Calculations on the reaction [C3H9OSi]* + Hf(NMe2)4 → NMe2* + [C3H9OSi]Hf(NMe2)3* (Hf(NMe2)4 = tetrakis(dimethylamido)hafnium) at a full inhibitor layer of methoxytrimethylsilane (bound by SiMe3(OMe) → SiC4H11O* + ½ H2; 2.5 per nm²), less one molecule per cell, on bare Ru(0001) (1.57 nm² cell, gas at 10 Pa) with transition-state theory on optB88-vdW//r2SCAN+rVV10 (remark: not checked against measurements; from a constrained structure, not a true saddle; with estimated vibrations) yield a log k (base 10, k in s⁻¹) for the surface reaction from the adsorbed state at 250 °C of 1.0. With rev-vdW-DF2, we obtain for an ordered monolayer of the amine C12H27N (R-NH2 → RNH2*, R = dodecyl) on (110) face of bare molybdenum (coverage 4.09 molecules nm⁻², 2 per surface cell) (remark: this kind of calculation missed its lab check; such tilts were far too large) an average tilt of the tails away from the perpendicular to the surface of 46 °. Calculations on *CH₃CHCHC → *CH₂CHCHC + *H over Rh(111) with harmonic transition-state theory on rev-vdW-DF2 (remark: this method missed its lab check on barriers) yield a log10 kf(200 °C) in s⁻¹ of 8.6, a log10 kf(300 °C) in s⁻¹ of 9.3, a log10 kf(400 °C) in s⁻¹ of 9.8 and a common logarithm of the rate constant of the back reaction in s⁻¹ per site, at 300 °C and unit coverages of 5.9. With RPBE, we obtain for grain boundary diffusion of Ga along the Σ7 (321)[1̄11] symmetric tilt boundary in fcc Al (remark: the same calculation in r2SCAN missed its lab check) an energy change on segregation from the lowest-energy site in bulk Al (negative if energetically favourable) of -0.18 eV. With RPBE at r2SCAN's lattice, we obtain for the Hᵢ-Al_Si complex in 4H-carborundum (P6₃mc, hexagonal) (4H polytype, charge state 0, point group Cs) a hydrogen–carbon bond distance in the defect center of 1.111 Å and an aluminum–hydrogen bond distance in the defect center of 1.717 Å. Calculations on CCHC(ads) → CHC(ads) + C(ads) on Ni(111) with r2SCAN+rVV10//rev-vdW-DF2 (remark: the same calculation in rev-vdW-DF2 missed its lab check) yield an activation energy from the adsorbed reactant of 1.19 eV. With PBE0-D3(BJ), we obtain for the gas-phase reaction PMe2(NHtBu) → PMe2 + NHtBu a P-L bond length in the reactant (L = leaving ligand, bound through N) of 1.703 Å, a total Wiberg-Mayer bond order to the leaving ligand of 0.95, a relaxed force constant (1/compliance constant) of the scissile bond of 350 N/m, a total Bader charge of the departing ligand in the reactant complex of -0.71 e and an electronic bond dissociation energy without fragment relaxation of 328 kJ mol⁻¹. Calculations on gaseous Mg(vinyl)2⁻ (doublet, anion of: divinylmagnesium) with ωB97X-D3(BJ) yield a zero-point vibrational energy (ZPVE) of 2.191 eV. With HSE06, we obtain for La₂MgCu₂ (P4/mbm, tetragonal) (structure optimized with r2SCAN) a ballistic-limit conductance per cross-sectional area, current crossing the (001) plane of 0.440 ×10¹⁵ S/m², a ballistic-limit conductance per cross-sectional area, current crossing the (100) plane of 0.455 ×10¹⁵ S/m², a ballistic-limit conductance per cross-sectional area, current crossing the (110) plane of 0.442 ×10¹⁵ S/m², a ballistic-limit conductance per cross-sectional area, current crossing the (101) plane of 0.453 ×10¹⁵ S/m² and a ballistic-limit conductance per cross-sectional area, current crossing the (111) plane of 0.455 ×10¹⁵ S/m². With r2SCAN ΔSCF, we obtain for an O atom (neighbours Ga at 1.83 Å (which has 4 O), In at 1.99 Å (4 O), Zn at 2.04 Å (4 O); 2.85 Å from the defect) at an O vacancy (charge 0; the missing O was bonded to 2 In and 1 Zn; nearest metals In at 1.8 Å, Zn at 2.1 Å, In at 2.5 Å, Ga at 3.1 Å and Ga at 3.6 Å) in low-density amorphous InGaZnO₄ (5.24 g/cm³) (remark: not checked against measurements; a learned potential made the glass) a ΔBE(O 1s) relative to the O mean in the defect-free film of -0.12 eV. Calculations on a-SiO₂/a-InGaZnO₄ interface with a nearby oxygen vacancy (layer: amorphous InGaZnO₄, distance from interface 2: 2.2 Å, bonded atoms: 1 Ga + 2 Zn) with HISS (remark: one site in one model; shallow levels aren't counted; the defect moves or rebonds away from this site; a lower structure may be missing) yield a stable charge state q at EF = EV (amorphous InGaZnO₄) of 2 e and a defect charge state with the Fermi level at the conduction band edge of amorphous InGaZnO₄ of 0.00 e. Calculations on SiH3(NiPr2) adsorbed on bare C54-TiSi2(001) (coverage 0.64 per nm², intact) with optB88-vdW (remark: not checked against measurements; the thin slab distorts; the surface is metastable, as it has a lower form; a bond of the surface opens) yield an adsorption energy, negative when adsorption is favourable of -1.58 eV. Calculations on a free-standing (100) film of 8 cation layers cut from tetragonal (P42/nmc) ZrO2 (indexed on a 3.6 × 3.6 × 5.2 Å cell, with 1 × (O replaced by 2 F) on each face per 37 Å² cell) with one-shot HSE06 on r2SCAN+rVV10 orbitals and geometries (remark: not checked against measurements; it may have no barrier to the lower form; only metastable; the k-mesh can miss a band edge) yield an electron affinity (EA) based on the bulk conduction band edge, averaged over the top and bottom surfaces of 3.21 eV. With scalar-relativistic PBE0, we obtain for an isolated pair of neutral S and Ta atoms (lowest electronic state found, head-on collision, by centre-of-mass energy) (remark: not checked against measurements; lacks spin-orbit coupling, which matters here) a minimum internuclear distance at a collision energy of 1 eV of 1.642 Å, a minimum internuclear distance at a collision energy of 3 eV of 1.596 Å, a minimum internuclear distance at a collision energy of 10 eV of 1.483 Å, a minimum internuclear distance at a collision energy of 30 eV of 1.306 Å, a minimum internuclear distance at a collision energy of 100 eV of 1.047 Å and a minimum internuclear distance at a collision energy of 300 eV of 0.812 Å. With r2SCAN, we obtain for off-center O on Al's site in Re2Al (I4/mmm) a relaxation volume V_rel calculated with a supercell of 216 lattice sites of -0.2 Å^3, a nearest defect atom–Al distance of 1.80 Å, a displacement of the O defect atom from its site center of 1.43 Å and a Bader charge of the O defect atom of -1.39 e. Calculations on the reaction Hf-O + H2O → Hf-OH + H-O of one molecule with one Hf-O bond in amorphous HfO2 (at one 1.92 Å bond picked for a low transition state and for a low product, with the attacked Hf bonded to 7 O, and the leaving O to 2 Hf at an angle of 113° to the bond, at the transition state) with r2SCAN+rVV10 (remark: a learned potential made the glass; other bonds change too; the attacked bond doesn't fully break) yield a Bader atomic charge Q of the attacked hafnium centre of 2.63 e, a leaving O Bader charge of -1.29 e, a q_Bader(O of the molecule) of -1.32 e and a QTAIM charge of the transferred H atom of 0.64 e. Calculations on gaseous PbS2 (name: lead disulfide) with ωB97X-D3(BJ) yield a zero-point vibrational energy (ZPVE) of 0.071 eV. With r2SCAN+rVV10, we obtain for wz-AlN ((0001) film, -1% epitaxial strain) a density ρ of 3.330 g/cm³, an effective polar phonon frequency normal to the c axis of 697 cm^-1 and an effective frequency of polar phonons polarised along c of 637 cm^-1. With HSE06, we obtain for Tiᵢ in β-trisilicon tetranitride (P6₃/m, hexagonal) (charge +1, spin 3/2, about S6 symmetry, nucleus: Si with 4 N at 1.73 to 1.74 Å, 5.75 Å from the atom with the most spin, mean of 6 alike) (remark: the isotropic part lacks core polarization) a ²⁹Si A-tensor principal component of least magnitude of -0.23 MHz, a ²⁹Si hyperfine parameter A2 (principal values ordered by magnitude) of -0.26 MHz and a ²⁹Si principal hyperfine coupling constant of largest magnitude of -0.54 MHz. Calculations on gaseous Co(CO)2(NO)(OH2) (name: aquadicarbonyl(nitrosyl)cobalt) with r2SCAN-D4//ωB97X-D3(BJ) (remark: not checked against measurements) yield a vertical ionisation energy (VIE) of 7.75 eV, an ionization energy (adiabatic) of 7.42 eV, an adiabatic electron affinity (anion is a weakly bound complex of fragments) of 1.82 eV and a VDE (fragmented anion, loosely held together) of 2.64 eV. Calculations on a shorted capacitor of tetragonal (P4mm) PbTiO3 (001) between Pd(001) electrodes (17 cation planes thick, ending in PbO, fcc Pd strained to fit the film, abrupt single-domain model) with r2SCAN+rVV10 (remark: the same calculation in HSE06 missed its lab check) yield an electron barrier height for polarization directed away from the interface of 1.46 eV, a Φn (P pointing toward the interface) of 0.67 eV, a hole barrier height for polarization directed away from the interface of 0.56 eV and a hole barrier height for polarization directed toward the interface of 1.34 eV. With HSE06-D3(BJ) on r2SCAN+rVV10 geometries, we obtain for a bilayer of MoSSe (Se-Mo-S from the bottom) on MoSe2 sliding from AbA BaB to AbA CbC stacking (sites lettered from the bottom, anions in capitals, strained to a common lattice) (remark: not checked against measurements) a change in the electrostatic potential offset (upper vacuum plateau minus lower) of 5.8 mV and a switchable 2D polarization (half the absolute change in out-of-plane dipole moment per unit area) of 0.026 pC/m. With transition-state theory on rev-vdW-DF2//r2SCAN+rVV10, we obtain for tricarbonyl(trimethylenemethane)ruthenium adsorbed on a full inhibitor layer of butanethiol (bound by BuSH → C4H9S* + ½ H2; 6.1 per nm²), less one molecule per cell, on bare cobalt(0001) (1.47 nm² supercell, gas pressure 10 Pa) (remark: not checked against measurements; with estimated vibrations) a common logarithm of the fraction of sites occupied by the intact molecule at equilibrium at 250 °C, disregarding reactions of -12.0. Calculations on C2H4 adsorbed on α-cristobalite SiO2(101) with 4.9 single silanols per nm² (coverage 0.61 per nm², intact) with r2SCAN+rVV10 yield a distortion energy of the surface on adsorption of 0.06 eV, an adsorbate deformation energy of 0.00 eV, an interaction energy between the deformed adsorbate and the deformed surface of -0.40 eV, a non-local van der Waals contribution to the adsorption energy of -0.14 eV, a ΔZPE of adsorption of 0.04 eV and a top harmonic vibrational wavenumber of the adsorbate of 3220 cm^-1. Calculations on the reaction SiMe3(OMe) → C4H11OSi* + H* (by C-H scission; SiMe3(OMe) = methoxytrimethylsilane) on bare copper(111) (simulation cell cross-section 0.88 nm²) with optB88-vdW//r2SCAN+rVV10 (remark: r2SCAN+rVV10 missed its lab check on barriers) yield an ETS − EIS, with the adsorbed state as initial state (IS) of 1.41 eV and a transition-state level, with the zero of energy at the separated reactants of 0.81 eV. With harmonic transition-state theory on optB88-vdW//rev-vdW-DF2, we obtain for cyclo[CH(SiI₃)CHCHCHCH](ads) → C5H5(ads) + SiI₃(ads) over Si-terminated NbSi₂ (101̄2) (remark: the same calculation in rev-vdW-DF2 missed its lab check on barriers) a log10 kf(200 °C) in s⁻¹ of 6.5, a log10 kf(300 °C) in s⁻¹ of 7.9, a log10 kf(400 °C) in s⁻¹ of 8.9, a common logarithm of the rate constant of the back reaction in s⁻¹ per site, at 300 °C and unit coverages of -0.1 and a log10 of the fraction of gas-phase collisions with the surface that lead to reaction at 300 °C of -0.1. With ωB97M-V//r2SCAN+rVV10, we obtain for the reaction Hf* + 4 F* + 3 CH4(g) → Hf vacancy + HfF(CH3)3(g) + 3 HF(g) at a top Hf atom (originally bonded to 6 F) on glassy HfF₄ (1.39 nm^2 surface supercell) (remark: r2SCAN+rVV10 missed its lab check on which materials etch; one site of one small amorphous model) a net reaction energy per atom removed of 10.08 eV. Calculations on the gas-phase dissociative ionization e⁻ + RhCp(N2) → Rh(N2)⁺ + Cp + 2 e⁻ with ωB97M-V//ωB97X-D3(BJ) (remark: not checked against measurements; far from the other functionals; a ground state's spin is unsure) yield a 0 K thermochemical limit for the reaction of 10.17 eV. With HSE06 on r2SCAN+rVV10 geometries, we obtain for substitutional silicon at the Hf site in the 180° polarization domain wall lying on (010) in Pca2_1 Hf₀.₅Zr₀.₅O₂ (with the tetragonal pattern kept and the polar layers in register, cations ordered in planes that alternate along c, at -2% biaxial strain across the polar axis, charge 0, defect at (0, 0, 0) of the non-polar parent's cell, one defect per 53 Å² of wall, wall moving with oxygen staying in its cation tetrahedron) (remark: not checked against measurements; the wall slides freely from some places; corrected for a drift in the clean cell's energy) a barrier to the wall stepping through the defect in the more favorable direction of 0.133 eV, an energy barrier for the domain wall to step through the defect in the harder direction of 0.536 eV, a maximum cumulative energy rise as the domain wall passes the defect, easier direction of 0.887 eV and an overall activation energy for the domain wall to cross the defect, harder direction of 0.892 eV. Calculations on polar orthorhombic (Pca21) Hf0.5Zr0.5O2 with Al on 6.25% of the cation sites, Ce on 3.12% of the cation sites and compensating vacancies on 1.56% of the O sites (stress-free, one quasi-random Zr15Hf14Al2CeO63 cell, lowest unconstrained path found for polarization reversal in 32 formula units) with r2SCAN (remark: not checked against measurements) yield an energy barrier for polarization reversal of 23.4 meV per formula unit. Calculations on gaseous RhOCl2⁺ (triplet, cation of: dichlorooxorhodium) with ωB97X-D3(BJ) (remark: a ground state's spin is unsure) yield a harmonic vibrational wavenumber (mode 1 of 6, in increasing order) of 74 cm^-1, a harmonic vibrational wavenumber (mode 2 of 6, in increasing order) of 108 cm^-1, a harmonic vibrational wavenumber (mode 3 of 6, in increasing order) of 230 cm^-1, a harmonic vibrational wavenumber (mode 4 of 6, in increasing order) of 450 cm^-1, a harmonic vibrational wavenumber (mode 5 of 6, in increasing order) of 512 cm^-1 and a harmonic vibrational wavenumber (mode 6 of 6, in increasing order) of 1026 cm^-1. Calculations on the gas-phase dissociative electron attachment e⁻ + InMe(SiMe3) → In(SiMe3)⁻ + CH3 with B2GP-PLYP-D3(BJ)//ωB97X-D3(BJ) (remark: not checked against measurements) yield a 0 K thermochemical limit for the reaction of 0.77 eV.